{"formula": "heidornite (Na2Ca3B5O8(SO4)2(OH)2Cl)", "case": "calcium vacancy, crystallographic site 4e, x/a = 0, y/b = 0.39, z/c = 0.25", "xc": "DD-RSH-CAM", "double donor level (+/2+) above E_v [eV]": 1.40, "double donor level (+/2+) below E_c [eV]": 8.64, "transition level (-/+) above E_v [eV]": 2.55, "transition level (-/+) below E_c [eV]": 7.49, "double acceptor level (2-/-) above E_v [eV]": 3.16, "double acceptor level (2-/-) below E_c [eV]": 6.88}
{"formula": "CaZn2Sb2", "sg": "P-3m1", "xc": "r2SCAN+rVV10 with HSE06 band edges", "p-type pinning level above the valence band edge [eV]": -0.86, "depth of the n-type pinning level below E_C [eV]": 0.08}
{"formula": "Ni2Ge", "sg": "Pnma", "case": "dilute B solute on Ge's site", "xc": "r²SCAN", "remark": "with a chemical potential of -0.4 eV for the replaced atom", "heat of solution with respect to the pure elemental solute [eV]": 0.24}
{"formula": "BaSrZn2O2Se2(11-20)", "sg": "P3m1, trigonal", "case": "outermost layer BaSrZn2O2Se2, subsurface BaSrZn2O2Se2", "xc": "r²SCAN", "displacement of surface zinc atoms away from the middle of the slab [Å]": -0.60, "displacement of surface strontium atoms away from the middle of the slab [Å]": -0.18, "displacement of surface selenium atoms away from the middle of the slab [Å]": 0.07, "displacement of surface barium atoms away from the middle of the slab [Å]": 0.27}
{"formula": "BaTi4(PO4)6", "sg": "R-3", "case": "(0001) surface, ending in Ti over 3 O", "xc": "r²SCAN", "empty surface state depth below E_C [eV]": 1.81, "tensile surface stress τ averaged over in-plane directions [N/m]": -1.3}
{"formula": "Ag3Sn2Ge3P6", "sg": "I-43m, cubic", "case": "silver vacancy, at the allowed chemical potentials that minimize its formation energy", "xc": "r2SCAN with HSE06 band edges", "E_form (E_F at midgap) [eV]": 0.09}
{"formula": "hafnon (HfSiO4)", "case": "vacancy-phosphorus pair (V_Hf–P_Si)", "xc": "HSE06", "remark": "P_Si–v_Hf(-5) may not be converged; P_Si–v_Hf can rearrange into a lower defect; some electrons of P_Si(-5) may be the host's own; P_Si(-5) may not be converged; v_Hf(-4) may not be converged", "E_bind (positive = bound) for E_F at the CBM [eV]": -2.13}
{"formula": "La6Ir2Te3Se(100)", "sg": "C2/m, monoclinic", "case": "outermost layer Te, subsurface LaIr", "xc": "r2SCAN+rVV10", "work function [eV]": 3.30}